Computed values

DFT (r2SCAN) predicts that thallium indium sulfide in No. 166 has a field gradient Vzz (Tl) of -9.24 ×10²¹ V/m², a field gradient's asymmetry (Tl) of 0.00, a field gradient Vzz (In) of 1.92 ×10²¹ V/m², a field gradient's asymmetry (In) of 0.00, a quadrupole coupling size (In) of 35.8 MHz and a highest NQR line (In) of 5.97 MHz.
r²SCAN+rVV10 predicts that LaNaSe₄Sr₂ in No. 10 has a field gradient Vzz (Na) of 0.078 ×10²¹ V/m², a field gradient's asymmetry (Na) of 0.13, a quadrupole coupling size (Na) of 0.196 MHz, a highest NQR line (Na) of 0.098 MHz, a field gradient Vzz (La) of -6.00 ×10²¹ V/m² and a field gradient's asymmetry (La) of 0.33.
DFT (r2SCAN) gives Ac₂KO₅Ru in No. 127 a field gradient Vzz (Ru) of 14.5 ×10²¹ V/m², a field gradient's asymmetry (Ru) of 0.21, a quadrupole coupling size (Ru) of 161 MHz and a highest NQR line (Ru) of 47.9 MHz.
DFT (r2SCAN) predicts that AuGa in No. 140 has a field gradient Vzz (Ga) of -5.55 ×10²¹ V/m², a field gradient's asymmetry (Ga) of 0.99, a quadrupole coupling size (Ga) of 22.9 MHz and a highest NQR line (Ga) of 13.2 MHz.